Calculated properties

According to LDA, monoclinic HfSn2S4Se2 (Cm) (remark: doubtful) has an orientationally averaged effective hole mass (harmonic average) of 0.544 m0.